Calculated properties

When Cs₂NbF₆ in C2/m is calculated with DFT-PBE, the net magnetic moment is 0.1 μB per atom. We ran DFT-r2SCAN on manganese(II) hydride (MnH₂) in P4₂/mnm and found that its spin polarisation of a current along its best direction is 0.0 %, its largest altermagnetic splitting is 0.00 eV, its mean altermagnetic splitting is 0.000 eV and its lead of the best altermagnetic order over the best other is -49.0 meV per magnetic atom. We ran r²SCAN+U on Ba14Mn14WO31 in F23 and found that its volume is 19 Å³ per atom. We ran r²SCAN+rVV10 on NaBa4TlBi4 in I222 and found that its volume is 40 Å³ per atom.